BiTlS2 in R-3m, wavelength: 248 by hybrid DFT (HSE06) → n(248 nm, HSE06) 1.59, birefringence at 248 nm from the HSE06 band structure 0.032
IrGaPtSiS2 in P21, wavelength: 248 by hybrid DFT (HSE06) → n(248 nm, HSE06) 3.13, birefringence at 248 nm from the HSE06 band structure 0.856
cubic TiBaO3, wavelength: 248 by hybrid DFT (HSE06) → n(248 nm, HSE06) 2.78, birefringence at 248 nm from the HSE06 band structure 0.000
AlZnSbTe in Pmn21, wavelength: 248 by hybrid DFT (HSE06) → n(248 nm, HSE06) 2.95, birefringence at 248 nm from the HSE06 band structure 0.032
ThCaP2 in R-3m, wavelength: 248 by hybrid DFT (HSE06) → n(248 nm, HSE06) 2.43, birefringence at 248 nm from the HSE06 band structure 0.223
Sc2CuAsSe2 in R3m, wavelength: 248 by hybrid DFT (HSE06) → n(248 nm, HSE06) 2.35, birefringence at 248 nm from the HSE06 band structure 0.154
hexagonal CdSe, wavelength: 248 by hybrid DFT (HSE06) → n(248 nm, HSE06) 2.73, birefringence at 248 nm from the HSE06 band structure 0.301
BiLa2NaTeSe in P-3m1, wavelength: 248 by hybrid DFT (HSE06) → n(248 nm, HSE06) 2.45, birefringence at 248 nm from the HSE06 band structure 0.255